According to rev-vdW-DF2, the CH₃C(CH₂)CH₂ adsorbate on Ru(0001) has a d_min(C–Ru), adsorbate C to surface Ru of 2.13 Å, an intra-adsorbate C–H bond length of 1.14 Å and a d_max(C-C) within the adsorbate of 1.50 Å.